Simulation summary

* (010)-oriented monoclinic FeBi2HfO6 surface [#14], 9.0 Å thick film: r²SCAN+rVV10 calculated Eg 1.04 eV
* (010)-oriented orthorhombic CrCo5 surface [#38], 6.1 Å thick film: DFT-PBEsol (remark: doubtful) surface formation energy 3.27 J m⁻²
* InSnI3 [C2/m], (110) surface, 8.6 Å film: HISS+SOC valence band maximum below the vacuum level 6.12 eV
* Zr3In, thin (0001)-oriented layer, roughly 10 angstroms thick: DFT-PBEsol electron work function 4.10 eV
* (010)-oriented monoclinic Cr2Ag2SbS6 surface [#12], 5.4 Å thick film: HISS calculated Eg 1.03 eV
* monoclinic In4Ga2P5As [#6], V_P[0] defect (site 5 of 5), 24-atom supercell, referenced to the pure elements: DFT-HSE06 (remark: doubtful: it includes the strain energy of another functional's geometry) formation energy 2.70 eV
* HgZn2S3, thin (11-20)-oriented layer, about 8 Å thick, orientation given in the ordered crystal's axes, with tellurium in place of the outermost sulfur: HSEsol electron affinity 3.59 eV
* Mn2Pd5Cu [I4/mmm], Co substituting for Cu, 1 in 4: DFT-r2SCAN DOS within ~0.4 eV of EF 0.527 states/eV per atom, electron spin polarization in an energy window around EF -16.15 %, net magnetic moment of the simulation cell (spin only) 39.31 Bohr magnetons, highest spin moment of any atom 4.223 Bohr magnetons
* (010)-oriented orthorhombic LaCo2Ga5 surface [#71], 10.2 Å thick film: DFT-HSE06 (remark: doubtful: it includes the strain energy of another functional's geometry) surface formation energy 1.34 J m⁻²
* cubic TaCoNiAl [#216]: DFT-r2SCAN volume 12.9 Å^3/atom
* rhombohedral Ba2MgAu6Al [#166]: DFT-PBEsol DOS within ~0.4 eV of EF 0.409 states/eV per atom
* orthorhombic BaTeSe [#44], V_Se[0] defect (next to 2 Te), supercell size: 36 atoms: HSEsol DOS within ~0.4 eV of EF 0.131 states/eV per atom
* Sr2AlBiO6 [I4/m]: DFT-HSE06 calculated Eg 2.48 eV
* GaN [P-6m2]: DFT-HSE06 calculated Eg 2.60 eV [observed: GaN (hexagonal): band gap 3.51 eV (direct, extrapolated to 0 K)]
* molybdenum monoboride, thin (100)-oriented layer, about 8 Å thick, with iron in place of the outermost molybdenum: optB86b-vdW electron work function 4.73 eV
* TiCoNiCu, thin (110)-oriented layer, about 8 Å thick, with molybdenum in place of the outermost copper: DFT-PBEsol mean nearest-neighbour distance 2.413 Å, z_max − z_min of the atomic positions 6.907 Å, separation between a replacement atom and the closest atom in the rest of the thin film 2.357 Å
* (110)-oriented cubic TaRuCoGa surface [#216], 8.5 Å thick film: DFT-r2SCAN (remark: doubtful) electron work function 4.55 eV
* orthorhombic UPd5Al2 [#69], N_i[0] defect, 32-atom supercell, referenced to the pure elements: DFT-HSE06 (remark: doubtful: it includes the strain energy of another functional's geometry) formation energy 0.79 eV
* CdHgS2 [P4/mmm]: RPA@r²SCAN alloy formation enthalpy from the Fm-3m parent compounds CdS and HgS 10.74 meV per atom
* monoclinic HfSnS3Te [#8]: HSE06+D3(BJ) DOS within ~0.4 eV of EF 0.036 states/eV per atom
* (100)-oriented tetragonal PdAuAgIn surface [#119], 6.2 Å thick film: r²SCAN+SOC electron work function 4.44 eV
* monoclinic Nb2PtSi2 [#12], O_i[0] defect, 30-atom supercell, referenced to the pure elements: DFT-r2SCAN formation energy -1.59 eV
* tetragonal Ta6CrRu [#139], Fe_Ru defect, on 1 of 4 sublattice sites: DFT-r2SCAN DOS within ~0.4 eV of EF 0.714 states/eV per atom
* (101)-oriented tetragonal MgLa2Co2 surface [#127], 8.7 Å thick film: DFT-r2SCAN surface formation energy 0.57 J m⁻²
* rhombohedral TiTa2VC3 [#160], neutral vanadium-on-tantalum antisite defect (site 2 of 2), supercell size: 28 atoms: DFT-PBEsol DOS within ~0.4 eV of EF 0.557 states/eV per atom
* tetragonal MoCuAl4 [#123], Co_Cu defect, on 1 of 4 sublattice sites: DFT-PBEsol energy of substitution -0.17 eV
* (100)-oriented orthorhombic V5Au surface [#65], 6.5 Å thick film: r²SCAN+SOC (remark: doubtful: it includes the strain energy of another functional's geometry) surface formation energy 2.61 J m⁻²
* Sc6O5 [C2/m], (010) surface, 9.4 Å film: DFT-HSE06 (remark: doubtful: it includes the strain energy of another functional's geometry) surface formation energy 1.40 J m⁻²
* monoclinic V9Ir [#12]: DFT-PBEsol lowest zone-center optical phonon frequency (negative if imaginary) 148.5 1/cm
* Pb2SnS3, thin (100)-oriented layer, parent-cubic {110} orientation, thickness of about 8 Å, with replacement of the outermost lead by mercury: HISS+SOC valence band maximum below the vacuum level 5.57 eV
* (001)-oriented tetragonal MgFe4Sn6 surface [#121], 9.5 Å thick film: r²SCAN+rVV10 DOS within ~0.2 eV of EF 0.513 states/eV per atom, highest spin moment of any atom 2.749 Bohr magnetons
* (101)-oriented body-centered tetragonal tin surface [#139], 10.3 Å thick film: DFT-HSE06 (remark: doubtful) DOS within ~0.2 eV of EF 0.468 states/eV per atom